According to r2SCAN+rVV10, the ligand transfer F* + SiH2Cl2 → Cl* + SiH2FCl, which hands Cl to a top Al atom (originally bonded to 3 O and 3 F) on fluorinated α-Al2O3(0001) with 15.3 F/nm² (A = 1.37 nm² per surface cell) has a chlorine-aluminum distance in the transition-state geometry, for the bond that forms of 2.28 Å, a silicon-fluorine distance in the transition-state geometry, for the bond that forms of 1.84 Å, a Si-Cl separation at the saddle point (bond broken in the reaction) of 2.59 Å, a F-Al distance at the transition state, a bond that the reaction breaks, shorter of two of 1.86 Å, a F–Al distance at the saddle point, longer of two bonds broken by the reaction of 2.47 Å and a lower-bound estimate of the imaginary harmonic frequency at the transition state of 132 1/cm.